DFT results

Formula & System & Theory & Remark & d$_{min}$(Mo_ads-Ru_surf) [Å] \\
\hline
Mo(NMe2)4 adsorbed on Ru(0001), with a quarter layer of O in hcp hollows (2×2) & molecular adsorbate, areal density 0.99 nm⁻² & rev-vdW-DF2 & partly dissociated, with a bond stretched by over 18% & 2.50 \\
MoOCl$_{4}$ on the bare RuAl(110) surface & molecular adsorbate, areal density 1.00 nm⁻² & rev-vdW-DF2 & at best metastable, as a reacted form is lower in r2SCAN+rVV10 & 2.77 \\